| Compound | Space group | Case | Functional | Remark | Result | measured |
|---|---|---|---|---|---|---|
| tetragonal Ti₃Cu₂ | I4/mmm, tetragonal | at 8 GPa | BLYP | - | calculated energy band gap 0.0 eV | - |
| rhombohedral Ga₄PAs₂Sb | R3m, rhombohedral | - | HISS+SOC | - | mean atomic volume 23 Å3/atom | - |
| orthorhombic Ba₂GaSi | Amm2, orthorhombic | - | DFT (PBEsol) | - | frequency of the lowest Γ-point optical mode (negative values denote imaginary frequencies) 64.49 cm⁻¹; total EPC strength λ 1.001; electron mean free path at 300 K 1.825 nm | - |
| SnGe4 | R3m | +1.6% uniaxial strain along [0001], other dimensions held | DFT (r2SCAN) | without LO-TO splitting | ω_max(Γ) 274 cm⁻¹ | - |
| trigonal tristrontium diarsenide | P3̄m1, trigonal | using the Ca₃As₂ cell parameters | DFT (PBEsol) | - | calculated minimum direct band gap 1.010 eV | - |
| spinel cadmium indium oxide | Fd3̄m, cubic | -1% equibiaxial strain in (110) | vdW-DF-cx | - | calculated energy band gap 0.9 eV | - |
| hexagonal TaWSe₂Te₂ | P6̄m2, hexagonal | - | rVV10 | without LO-TO splitting | ω_max(Γ) 265 cm⁻¹ | - |
| tetragonal GeSi₁₁ | P4̄m2, tetragonal | - | hybrid DFT (HSE06) | - | calculated energy band gap 1.1 eV | - |
| Ag3As11 | Cm | - | PET-OMat-S (machine-learned potential) | - | bulk elastic modulus 35 GPa | - |
| hexagonal-diamond germanium | P6₃/mmc, hexagonal | - | PET-OMAD-S (machine-learned potential) | - | frequency of the lowest Γ-point optical mode (negative values denote imaginary frequencies) 59.75 cm⁻¹; orientation-averaged phonon thermal conductivity at 300 K 31.39 W m⁻¹ K⁻¹; phonon thermal conductivity perpendicular to the c-axis at 300 K 31.67 W m⁻¹ K⁻¹; c-axis κ_lat at 300 K 30.83 W m⁻¹ K⁻¹; direction-averaged lattice contribution to the thermal conductivity at 300 K with every element isotopically pure 34.65 W m⁻¹ K⁻¹ | Ge (Fd-3m): thermal conductivity = 60 W/(m K) (bulk); Ge (diamond, Fd-3m): thermal conductivity = 0.6 W/(cm K), or 60 W/(m K) (300 K), thermal conductivity = 59.9 W/(m K) (300 K) |
| tetragonal SnSSe | I4₁md, tetragonal | uniaxial strain ε = +0.5% along [110] | MGGAC | - | calculated minimum direct band gap 1.595 eV | - |
| orthorhombic TaGeSi | F222, orthorhombic | - | DFT (PBEsol) | - | total EPC strength λ 0.464; electron mean free path at 300 K 6.075 nm | - |
| F | Cmce | at 1 GPa | HSE06+D3 | - | calculated minimum direct band gap 6.419 eV | - |
| orthorhombic Zr₂Hf₂CoIrSi₄ | C222, orthorhombic | using the Zr₂Ta₂CoIrSi₄ cell parameters | DFT (PBEsol) | - | frequency of the lowest Γ-point optical mode (negative values denote imaginary frequencies) 47.73 cm⁻¹ | - |
| rhombohedral Zr₂InS | R3m, rhombohedral | - | DFT (r2SCAN) | - | 300 K lattice-scattering resistivity in the basal plane 36.53 micro-ohm cm; phonon-limited electrical resistivity ρc at 300 K 121.3 micro-ohm cm; total EPC strength λ 0.518; electron mean free path at 300 K 3.759 nm | - |
| Na2Ag2Al | Immm | - | hybrid DFT (HSE06) | - | frequency of the lowest Γ-point optical mode (negative values denote imaginary frequencies) 59.55 cm⁻¹ | - |
| monoclinic Ba₂Bi₂O₂Te₃ | C2/m, monoclinic | - | DFT (r2SCAN) | - | D_calc 6.634 g/cm^3; average distance from each atom to its closest neighbor 2.569 Å; unit-cell edge length a 14.70 Å; lattice constant b 4.404 Å; cell parameter along the c axis 10.09 Å; β (conventional cell) 122.0 degrees | - |
| tetragonal gallium mononitride | P4₂/mnm, tetragonal | - | DFT (r2SCAN) | - | polycrystalline shear modulus in the Voigt-Reuss-Hill approximation 88.98 GPa; Young's modulus (Voigt–Reuss–Hill average) 230.0 GPa; elastic stiffness coefficient c11 258.3 GPa; elastic stiffness coefficient c12 142.8 GPa; elastic stiffness coefficient c13 121.6 GPa | GaN (P63mc): Young's modulus = 308 GPa (single crystal); GaN (hexagonal, P63mc): shear modulus = 121 GPa (Voigt average of measured single-crystal stiffnesses) |
| rhombohedral CdNSe₃ | R3̄, rhombohedral | - | HISS | - | density of electronic states g(E) within roughly 0.4 eV on either side of the Fermi level 0.147 states/eV per atom | - |
| tetragonal LaMo₂Si₂C | P4/mmm, tetragonal | - | vdW-DF3-opt2 | - | mean atomic volume 16 Å3/atom | - |
| tetragonal CaCo₂SiGe | I4mm, tetragonal | - | DFT (PBEsol) | without LO-TO splitting | ω_max(Γ) 405 cm⁻¹ | - |
| tetragonal indium orthovanadate | I4₁/a, tetragonal | - | hybrid DFT (HSE06) | - | E_f -2.0 eV per atom | - |
| tetragonal BaCaAg₂Te₂F₂ | P4mm, tetragonal | at 1 GPa | DD-RSH-CAM | - | calculated energy band gap 2.7 eV | - |
| NiCu2 | P-3m1 | - | MEAM (force field) | without LO-TO splitting | ω_max(Γ) 240 cm⁻¹ | - |
| monoclinic MoNi | P2₁/m, monoclinic | - | DFT (PBEsol) | - | unit-cell edge length a 2.574 Å; lattice constant b 4.184 Å; cell parameter along the c axis 4.741 Å; D_calc 10.11 g/cm^3; average distance from each atom to its closest neighbor 2.525 Å; β (conventional cell) 95.44 degrees | - |
| triclinic CsKSb₂SSe₃ | P1, triclinic | - | hybrid DFT (HSE06) | - | highest Γ-point phonon frequency of the simulation cell 333.0 cm⁻¹; ΔE_mix vs. P1 K₂Sb₂SSe₃ and P1 Cs₂Sb₂SSe₃ 17.00 meV/atom | - |
| rhombohedral ZnBi₂ZrO₆ | R3, rhombohedral | - | r2SCAN+D3(BJ)-ATM | - | E_f -2.0 eV per atom | - |
| Ti2Si5C7 | R3m | - | DFT (PBEsol) | - | elastic stiffness coefficient c33 418.1 GPa; elastic stiffness coefficient c44 38.87 GPa; Poisson's ratio from the Hill-averaged bulk and shear moduli 0.311; aggregate compressional wave velocity VP 9.623 km/s; transverse sound velocity vt of the polycrystalline aggregate 5.037 km/s; Debye temperature ΘD from the average sound velocity 753.3 K | - |
| monoclinic Mo₂TiSe₆ | C2/m, monoclinic | - | r2SCAN+rVV10 | doubtful | density of electronic states g(E) within roughly 0.2 eV on either side of the Fermi level 0.241 states/eV per atom | - |
| hexagonal PbGe | P6₃mc, hexagonal | - | r2SCAN+SOC | - | density of electronic states g(E) within roughly 0.2 eV on either side of the Fermi level 0.112 states/eV per atom | - |
| OsSi4As4 | P1 | - | DFT (r2SCAN) | - | static dielectric constant ε0 17 | - |
| orthorhombic LaAuZn₂Ga | Imm2, orthorhombic | - | DFT (PBEsol) | without LO-TO splitting | ω_max(Γ) 224 cm⁻¹ | - |